Relaxed structures from a DFT study of an O vacancy near the interface of amorphous La2O3 on amorphous HfO2

They can include metastable forms and reference structures, such as a clean host or a free molecule. Learned potentials proposed many of the starting structures, and made any amorphous part.

A periodic cell (Hf40La36O133), relaxed in HSE06:
209
Lattice="11 0 0 0 11 0 0 0 24.8596" pbc="T T T"
La 1.979 9.254 0.067
O 8.26 2.202 0.342
O 4.437 6.198 0.285
Hf 9.631 7.161 0.255
La 1.161 4.774 0.409
O 0.527 7.516 0.763
La 7.565 10.634 0.873
O 0.727 10.895 0.893
La 4.423 1.952 1.111
La 7.564 4.363 1.406
O 8.869 8.606 1.371
O 0.222 3.034 1.487
O 5.913 8.638 1.532
O 9.431 5.716 1.673
O 2.878 8.564 2.03
O 6.037 0.633 2.334
O 4.05 3.716 2.462
La 3.97 5.988 2.745
O 1.481 5.654 2.895
La 0.763 0.723 3.019
O 6.376 5.806 2.986
O 3.262 0.793 3.249
La 7.77 7.744 3.216
La 0.741 7.872 3.161
La 4.57 9.744 3.223
O 9.47 0.209 3.53
O 8.057 3.452 3.487
La 10.553 4.21 3.575
La 7.547 1.215 4.133
O 0.994 2.595 4.449
O 9.739 7.669 4.404
O 6.756 9.417 4.444
O 1.051 9.863 4.374
La 3.418 2.767 4.566
La 6.441 4.56 4.984
O 4.096 5.075 4.958
O 3.962 8.282 5.018
O 5.8 2.467 5.607
La 9.811 9.922 5.662
O 10.113 4.316 5.802
La 2.649 10.33 6.155
O 8.459 0.795 6.277
La 2.812 6.519 6.537
La 6.053 8.436 6.54
O 2.701 1.811 6.641
O 0.699 7.558 6.576
La 9.689 6.404 6.65
La 0.413 2.55 6.835
O 5.087 10.447 7.081
O 0.543 10.646 7.07
O 8.418 8.64 7.285
La 6.614 1.169 7.57
O 1.602 4.446 7.655
O 3.056 8.638 7.802
O 4.265 5.519 8.049
La 3.569 3.333 8.303
La 0.732 8.809 8.588
O 9.703 6.163 8.956
O 5.832 8.012 9.078
O 0.465 2.165 9.202
O 7.548 2.509 9.266
La 4.441 9.945 9.374
O 4.423 1.373 9.477
O 6.941 10.787 9.563
La 7.907 4.762 9.704
La 8.011 8.799 9.659
La 0.606 4.95 9.995
O 10.087 9.814 9.999
O 2.147 10.215 10.027
La 9.516 1.157 10.059
La 4.15 6.542 10.052
O 1.841 7.06 10.065
O 2.754 3.825 10.455
O 9.643 3.726 10.726
La 2.003 1.329 10.758
O 5.896 4.193 11.105
La 6.079 1.819 11.168
O 3.984 8.55 11.607
O 7.838 6.014 11.753
La 1.482 8.772 11.788
O 8.316 1.255 12.055
O 0.062 1.315 12.221
O 3.813 1.615 12.343
O 7.729 9.541 12.345
O 4.404 5.873 12.411
O 10.849 7.182 12.407
O 0.989 4.724 12.494
La 3.131 3.871 12.82
Hf 6.377 5.16 12.836
La 9.71 3.264 12.945
La 8.701 7.69 13.143
O 2.043 10.71 13.215
O 7.233 3.356 13.352
Hf 4.285 7.69 13.38
Hf 8.044 0.039 13.564
O 6.036 0.794 13.58
O 2.275 7.516 13.645
O 6.265 7.198 13.708
Hf 0.776 6.207 13.873
Hf 3.895 0.378 13.978
Hf 0.407 0.552 14.113
O 9.877 9.898 14.135
O 4.431 9.448 14.439
O 9.565 1.488 14.532
O 5.236 4.38 14.496
O 1.288 2.3 14.606
O 10.614 4.602 14.756
Hf 6.297 2.482 14.931
O 2.401 5.038 14.914
O 7.926 5.857 14.873
O 4.189 2.005 15.047
O 10.324 7.27 15.069
O 4.484 7.062 15.509
O 7.663 8.963 15.475
O 7.483 0.782 15.658
Hf 6.585 7.132 15.784
O 2.717 10.882 15.902
Hf 1.133 3.709 15.983
O 8.075 3.314 16.061
Hf 4.136 4.898 16.132
Hf 9.726 8.979 16.07
O 10.982 0.027 16.192
Hf 9.417 5.482 16.178
Hf 3.958 9.118 16.422
O 5.12 0.027 16.48
Hf 9.273 1.462 16.644
O 5.462 3.024 16.858
O 2.922 3.433 16.87
O 0.421 5.676 16.907
Hf 6.837 10.277 17.029
O 8.7 7.213 17.084
Hf 3.773 1.535 17.157
O 10.685 2.909 17.169
O 5.941 5.577 17.229
O 2.235 8.388 17.199
O 5.763 8.467 17.238
O 8.831 10.471 17.434
Hf 1.452 10.367 17.551
O 3.353 6.046 17.65
O 10.852 8.968 17.749
Hf 7.118 3.665 17.853
O 1.851 1.396 18.037
O 8.752 4.902 18.055
O 7.918 1.834 18.206
Hf 1.444 6.626 18.308
O 3.49 10.337 18.258
O 1.427 4.522 19.016
Hf 4.842 6.26 18.977
O 6.243 10.345 18.978
O 4.612 1.712 19.135
O 10.12 1.072 19.165
Hf 0.573 2.645 19.174
Hf 8.882 6.548 19.19
O 8.472 8.532 19.24
Hf 9.856 10.035 19.327
O 0.937 10.335 19.564
O 6.847 6.533 19.657
O 10.854 6.977 19.652
O 7.015 3.431 19.858
O 4.436 4.577 19.858
Hf 4.466 10.82 19.934
O 2.704 6.664 20.093
O 4.776 7.956 20.076
Hf 6.673 8.655 20.14
Hf 8.442 1.882 20.345
O 9.942 3.325 20.319
Hf 5.245 2.861 20.788
Hf 2.424 4.695 20.831
O 8.469 10.781 20.78
O 1.715 2.632 20.854
O 3.154 9.674 21.146
O 10.348 9.158 21.235
O 9.063 5.893 21.286
O 5.728 9.984 21.393
O 0.638 5.232 21.509
Hf 1.228 9.981 21.472
O 4.114 1.085 21.649
O 6.696 1.7 21.641
Hf 3.6 7.673 21.83
O 7.543 7.985 21.799
Hf 10.822 7.051 21.91
O 3.717 3.518 22.049
Hf 10.112 4.066 22.28
O 6.101 4.266 22.292
O 9.079 2.227 22.408
O 1.534 8.159 22.422
Hf 7.338 5.974 22.464
Hf 8.556 9.609 22.519
O 2.99 5.871 22.578
O 1.098 0.457 22.711
O 5.368 6.719 22.678
Hf 2.458 2.059 22.846
Hf 4.99 10.755 23.105
O 9.681 8.106 23.308
O 0.636 3.144 23.369
O 8.376 4.428 23.409
Hf 7.252 2.602 23.461
Hf 4.486 4.793 23.615
O 4.107 8.864 23.633
O 10.601 5.778 23.662
O 6.689 9.49 23.815
O 9.079 10.763 23.961
O 3.37 0.618 24.13
O 6.051 1.014 24.21
O 3.056 3.45 24.427
O 7.415 6.671 24.413
La 10.473 1.471 24.576
Hf 5.684 7.791 24.61
O 5.849 3.649 24.746

A periodic cell (Hf80La72O267, charge +2), relaxed in HSE06:
419
Lattice="11 11 0 -11 11 0 0 0 24.8596" pbc="T T T"
La 1.973 9.385 0.062
La 1.888 20.041 0.112
La 1.233 15.734 0.24
Hf -1.353 7.174 0.286
O 4.406 17.138 0.289
Hf -1.399 18.039 0.301
La 1.131 4.768 0.422
O 4.561 6.132 0.36
O -2.769 13.201 0.368
O 8.281 13.188 0.362
O 0.515 7.64 0.779
La 7.573 10.592 0.845
La -3.42 10.514 0.865
O -10.271 10.762 0.86
O 0.534 18.184 0.931
O 0.852 11.12 0.963
La 4.485 13.034 0.98
La -6.543 12.898 1.073
O -2.104 19.583 1.302
La -3.304 4.372 1.38
O 0.302 2.926 1.52
O -2.215 8.497 1.455
O 5.988 8.574 1.533
O 0.193 14.258 1.536
O -1.349 5.597 1.584
O -5.131 8.535 1.578
La -3.719 15.313 1.594
O -1.86 16.753 1.822
O 2.85 8.753 2.02
O -8.133 8.461 2.057
O -4.998 11.477 2.253
O 5.928 11.619 2.276
O 3.72 14.664 2.449
O -6.34 14.692 2.535
O 1.636 5.588 2.842
La 4.068 16.893 2.811
La 4.137 5.894 2.916
La -10.183 11.761 2.944
O -4.59 5.69 2.994
La 0.81 7.831 3.147
O -7.719 11.835 3.066
La 0.766 11.759 3.138
La -6.468 9.724 3.18
La 4.646 9.727 3.196
La -3.121 18.718 3.2
La -3.29 7.692 3.423
O -1.475 11.135 3.43
O -4.523 16.848 3.396
La 0.865 18.916 3.414
O -2.792 3.476 3.487
O 9.522 11.155 3.478
O -2.945 14.291 3.477
La -0.335 4.168 3.61
La -0.597 15.275 3.634
O 3.175 11.508 3.988
La -3.465 12.063 4.016
La 7.6 12.259 3.981
O 1.508 16.826 3.967
O -1.197 7.672 4.388
O 0.947 9.8 4.388
O -9.854 10.013 4.439
O 1.11 2.565 4.493
O 6.686 9.306 4.472
O -4.425 9.362 4.494
O -1.247 18.843 4.487
O 0.745 13.645 4.629
La -7.414 13.695 4.556
La 3.55 13.728 4.656
O -7.216 8.231 5.045
O 3.917 8.21 5.01
O 4.352 16.007 4.976
O 4.123 4.942 5.083
La -4.347 4.552 5.164
O -5.134 13.228 5.327
O 5.846 13.323 5.297
La -4.258 15.34 5.3
O -2.016 15.9 5.53
La 9.871 10.033 5.638
La -1.095 9.976 5.664
O -0.795 4.356 5.823
O -3.637 6.645 5.822
La 2.652 10.131 5.991
O 8.467 11.864 6.131
La -8.341 10.367 6.208
O -2.513 11.794 6.187
La 2.542 17.297 6.276
O 0.817 7.598 6.509
La -5.353 8.208 6.539
La 5.925 8.469 6.537
O 0.78 18.851 6.462
La 2.829 6.404 6.563
La -1.288 6.504 6.589
O -8.077 12.857 6.707
La -1.129 17.552 6.743
La 0.625 2.602 6.886
O 2.829 13.476 6.885
O 0.676 10.854 7.042
La 0.584 13.498 7.01
O -5.884 10.411 7.134
O 5.105 10.451 7.074
O -10.422 10.829 7.146
O 8.39 8.601 7.221
La 6.684 12.206 7.437
La -4.369 12.168 7.452
O 0.707 15.923 7.503
O 1.806 4.494 7.704
O -1.735 8.762 7.658
O 3.175 8.56 7.868
O -7.839 8.654 7.941
O 4.108 16.722 7.91
O 4.5 5.698 8.043
O -4.418 14.469 7.965
O 6.558 14.463 8.101
La -7.04 14.418 8.335
La 0.712 8.841 8.522
La 4.185 14.462 8.5
La 0.864 19.879 8.584
O -1.307 5.923 8.883
O -1.688 17.414 9.039
O -5.03 8.092 9.058
O 5.934 8.155 9.115
O 0.512 2.315 9.282
O 0.535 13.317 9.334
La 4.38 9.941 9.371
La -6.552 9.963 9.412
La 8.144 8.706 9.543
O -3.513 11.189 9.515
O 7.508 11.242 9.458
La -3.184 4.811 9.616
La -2.877 8.925 9.645
O -6.461 12.341 9.576
O 4.498 12.32 9.626
La -3.328 15.814 9.608
La 0.612 4.864 9.906
La 0.469 15.957 9.947
La 4.008 6.631 10.032
O 1.726 7.068 10.003
O -8.833 10.299 10.032
O 2.129 10.294 9.992
La 3.911 17.655 9.967
O 1.656 18.096 10.046
La 9.68 11.949 10.188
La -1.294 12 10.242
O -0.747 20.627 10.176
O -0.709 9.665 10.333
O 2.803 15.126 10.337
O 2.879 3.92 10.418
O -1.73 14.509 10.524
O -1.777 3.394 10.59
La -8.892 12.424 10.728
La 2.13 12.38 10.758
O -5.1 15.094 11.133
O 5.862 15.076 11.089
La -4.911 12.788 11.348
La 6.154 12.764 11.342
O -7.085 8.577 11.567
O 3.93 8.576 11.57
O -3.166 5.944 11.745
La 1.332 8.823 11.757
O -3.172 16.937 11.78
La 1.328 19.855 11.815
O -2.668 12.233 12.125
O 8.353 12.185 12.144
O 0.096 1.302 12.214
O 0.073 12.352 12.213
O 7.685 9.541 12.339
O -3.304 9.56 12.309
O 4.404 16.901 12.307
O 0.927 4.668 12.414
O 4.408 5.89 12.353
O -0.223 7.141 12.369
O -7.159 12.642 12.382
O 3.844 12.701 12.384
O 0.88 15.672 12.42
O -0.215 18.157 12.379
La 3.106 14.961 12.742
La 3.125 3.91 12.807
Hf -4.661 5.14 12.795
La -1.369 3.221 12.89
La -1.392 14.261 12.895
Hf -4.65 16.154 12.857
La -2.346 7.675 13.113
La -2.355 18.673 13.11
O -8.962 10.706 13.24
O 2.031 10.748 13.177
Hf -6.764 7.695 13.329
Hf 4.231 7.705 13.346
O 7.184 14.316 13.329
O -3.816 14.317 13.365
O 2.222 7.486 13.564
Hf -2.951 10.994 13.622
Hf 8.049 10.968 13.639
O -4.977 11.765 13.602
O 6.019 11.769 13.596
O 2.225 18.474 13.563
O -4.777 7.182 13.662
O 6.22 7.195 13.691
Hf 0.724 6.176 13.808
Hf 0.714 17.179 13.823
Hf -7.132 11.367 14.018
Hf 3.857 11.387 13.999
O -1.14 9.889 14.13
O 9.88 9.878 14.135
Hf 0.405 11.578 14.136
Hf 0.416 0.576 14.15
O -6.599 9.431 14.422
O 4.386 9.449 14.418
O -1.42 1.501 14.549
O -1.43 12.511 14.534
O -5.801 15.377 14.494
O 5.197 15.378 14.455
O 1.323 2.298 14.6
O 1.318 13.284 14.608
O -0.42 4.577 14.718
O -0.43 15.569 14.723
O -3.107 5.852 14.846
O -3.122 16.834 14.848
O 2.374 5.039 14.883
O 2.368 16.026 14.86
O -0.699 7.248 15.028
Hf -4.723 13.465 14.972
Hf 6.28 13.469 14.95
O -0.708 18.237 15.035
O -6.812 12.995 15.078
O 4.193 12.991 15.082
O -3.361 8.962 15.433
O 7.647 8.972 15.437
O -6.554 7.051 15.468
O 4.447 7.066 15.487
Hf -4.457 7.121 15.743
O -3.518 11.771 15.665
O 7.477 11.776 15.667
Hf 6.551 7.129 15.764
O -8.296 10.874 15.904
O 2.696 10.879 15.887
Hf 1.112 3.718 15.963
Hf 1.114 14.709 15.959
O -2.952 3.311 16.054
Hf 4.108 4.903 16.131
Hf -1.605 5.476 16.147
Hf -1.292 8.941 16.066
O -2.95 14.311 16.07
Hf 4.112 15.893 16.105
Hf -1.29 19.938 16.068
O -0.019 0.027 16.202
O -0.028 11.03 16.19
Hf -1.618 16.457 16.152
Hf -7.063 9.101 16.413
Hf 3.938 9.109 16.412
O -5.895 11.015 16.472
O 5.105 11.015 16.48
Hf 9.274 12.45 16.671
Hf -1.734 12.45 16.672
O 2.895 3.435 16.863
O 0.4 5.667 16.89
O -5.559 14.034 16.876
O 5.444 14.038 16.861
O 2.897 14.435 16.853
O 0.396 16.662 16.884
Hf -4.182 10.255 17.026
Hf 6.821 10.266 17.033
O -2.303 7.216 17.059
O -2.325 18.205 17.052
O -0.317 2.905 17.16
O -5.079 5.58 17.191
O -5.258 8.449 17.21
O 2.218 8.385 17.188
O 5.75 8.462 17.213
Hf -7.237 12.536 17.173
Hf 3.763 12.534 17.162
O -0.323 13.907 17.158
O -5.08 16.585 17.223
O 2.218 19.376 17.188
O -2.188 10.441 17.423
O 8.82 10.442 17.425
Hf 1.437 10.356 17.549
Hf -9.557 10.354 17.56
O 3.338 17.037 17.63
O 3.341 6.049 17.65
O -0.161 8.957 17.737
O -0.158 19.946 17.741
Hf -3.9 14.667 17.87
Hf 7.107 14.671 17.85
O -2.255 4.901 18.032
O -9.149 12.38 18.049
O 1.845 12.387 18.036
O -2.261 15.898 18.043
O -3.111 12.824 18.209
O 7.895 12.826 18.202
Hf 1.426 6.602 18.305
O -7.518 10.315 18.262
O 3.475 10.329 18.25
Hf 1.428 17.602 18.291
O 1.421 4.52 19.011
Hf 4.825 6.249 18.986
Hf -6.168 6.256 18.957
O -4.764 10.314 18.974
O 6.241 10.32 18.982
O 1.417 15.504 19.006
O -0.89 1.056 19.104
O -0.899 12.057 19.101
O -6.385 12.693 19.135
O 4.614 12.694 19.133
Hf 0.575 2.64 19.165
Hf -2.121 6.532 19.186
O -2.532 8.513 19.237
O 8.463 8.513 19.23
Hf 0.563 13.625 19.154
Hf -2.119 17.534 19.185
Hf -1.158 10.018 19.32
Hf 9.847 10.017 19.32
O -4.161 6.526 19.62
O -0.151 6.968 19.647
O -10.076 10.315 19.574
O 0.916 10.328 19.563
O -0.147 17.95 19.639
O -4.157 17.508 19.69
O 4.451 15.565 19.833
O 4.422 4.554 19.85
Hf -6.533 10.804 19.936
Hf 4.458 10.795 19.93
O -3.988 14.428 19.867
O 7.028 14.429 19.854
O 2.712 6.648 20.095
O -6.228 7.937 20.085
O 4.776 7.95 20.076
Hf -4.329 8.632 20.145
O 2.705 17.641 20.084
Hf 6.676 8.638 20.158
O -1.055 3.297 20.315
Hf -2.576 12.862 20.344
Hf 8.445 12.865 20.332
O -1.074 14.299 20.302
O 1.71 2.628 20.847
Hf 2.423 4.683 20.836
O -2.531 10.768 20.777
O 8.499 10.762 20.791
O 1.7 13.606 20.847
Hf 5.261 13.844 20.769
Hf -5.761 13.851 20.805
Hf 2.425 15.675 20.808
O 3.143 9.658 21.14
O -0.668 9.143 21.245
O -7.841 9.659 21.169
O -0.65 20.108 21.233
O -1.939 5.868 21.281
O -1.925 16.886 21.265
O -5.267 9.967 21.402
O 5.723 9.964 21.391
O 0.634 5.22 21.497
Hf -9.77 9.954 21.478
Hf 1.217 9.96 21.469
O 0.649 16.206 21.521
O -6.88 12.069 21.644
O 4.118 12.061 21.646
O -4.292 12.7 21.638
O 6.711 12.688 21.625
Hf -7.401 7.652 21.834
Hf 3.591 7.664 21.839
O -3.453 7.963 21.799
O 7.577 7.975 21.808
Hf -0.182 7.037 21.922
Hf -0.187 18.019 21.914
O 3.73 14.506 22.008
O -7.301 14.502 22.065
Hf -0.871 4.048 22.279
Hf -0.9 15.023 22.251
O 6.139 15.239 22.304
O -4.942 15.271 22.269
O -1.909 2.211 22.407
O 1.526 8.148 22.419
O -1.892 13.173 22.418
Hf -3.678 16.942 22.415
O 1.538 19.119 22.421
Hf -3.634 5.963 22.494
Hf -2.444 9.597 22.525
Hf 8.619 9.564 22.528
O 2.983 5.862 22.597
O 2.985 16.844 22.587
O -5.627 6.68 22.685
O 5.356 6.723 22.678
O 1.125 11.411 22.746
O -9.927 11.457 22.675
Hf -8.546 13.045 22.847
Hf 2.47 13.016 22.808
Hf -6.042 10.712 23.111
Hf 5.016 10.725 23.105
O -1.352 8.069 23.317
O -2.642 15.393 23.311
O 0.637 3.128 23.383
O -2.591 4.41 23.433
Hf 7.291 13.584 23.449
O 0.642 14.116 23.376
O -1.22 19.112 23.385
Hf -3.741 13.578 23.479
Hf 4.479 4.783 23.629
Hf 4.516 15.79 23.567
O -0.374 5.783 23.656
O -6.921 8.814 23.663
O 4.108 8.852 23.652
O -0.434 16.723 23.658
O -4.316 9.424 23.832
O 6.696 9.477 23.813
O 9.054 10.778 23.95
O -1.863 10.71 23.993
O -7.646 11.618 24.102
O 3.415 11.611 24.141
O -4.945 11.954 24.192
O 6.08 12.016 24.184
O -3.594 6.62 24.448
O 3.095 14.4 24.358
O -3.561 17.649 24.355
O 3.058 3.458 24.473
La -0.493 1.415 24.569
Hf -5.338 7.737 24.644
Hf 5.707 7.757 24.599
La -0.569 12.519 24.649
O -5.154 14.591 24.691
O 5.871 14.653 24.774
